First-principles data

Si-Si oxidation in Si(SiH3)2(OH)-SiH3 (Si cluster model) by aqueous H2O2 + HCl, 3 further explicit waters, etchant at 1 mol/L, its parts already together, multistep oxidation | ωB97M-V/SMD//B3LYP-D4 (remark: this method missed its lab check) | electronic energy of the reactant complex relative to the separated reactants: -38.2 kJ/mol | electronic energy of the first transition state relative to the separated reactants (Si-O forms and H transfer): 49.4 kJ/mol | electronic energy of the intermediate relative to the separated reactants (adduct): 35.9 kJ/mol | electronic energy of the second transition state relative to the separated reactants (Si-O forms, Si-Si breaks, O-O breaks and 2 H transfers): 55.4 kJ/mol | electronic energy of the product complex relative to the separated reactants: -575.7 kJ/mol
2H-molybdenum diselenide, Re_{Mo} center, with the pure elements as reservoirs | rev-vdW-DF2 with HSE06 band edges (remark: not checked against measurements) | formation energy with Fermi level in mid gap: 1.43 eV | most stable charge with Fermi level in mid gap: 1 e
CO adsorbed on Mo(111), 1.2 nm² cell | RPBE//rev-vdW-DF2 | mean adsorption energy per adsorbate (negative if bound) (0.8 per nm²): -1.43 eV | mean adsorption energy per adsorbate (negative if bound) (3.3 per nm²): -1.56 eV | mean adsorption energy per adsorbate (negative if bound) (5.8 per nm²): -1.58 eV | mean adsorption energy per adsorbate (negative if bound) (7.5 per nm²): -1.50 eV | mean adsorption energy per adsorbate (negative if bound) (9.2 per nm²): -1.38 eV | mean adsorption energy per adsorbate (negative if bound) (11.6 per nm²): -1.15 eV
solid GaF3 (space group R-3c), etch reaction GaF3(s) + 3 Hhfac(g) → Ga(hfac)3(g) + 3 HF(g) | HSE06-D3(BJ)//r2SCAN+rVV10 (remark: only r2SCAN+rVV10 has a lab check's verdict) | overall reaction energy per atom removed: 1.11 eV